Task: estimate the DFT-LDA result for Ca-alloyed SrTiO$_3$ perovskite with 4 Ca on the Sr sublattice per 8 formula units (one quasi-random cell, (001) film at -2% biaxial strain, space group P42mc) (remark: not checked against measurements; for one orientation of the dopants).
Answer: in-plane stress (σ$_{xx}$ + σ$_{yy}$)/2 (tensile positive) -4.5 GPa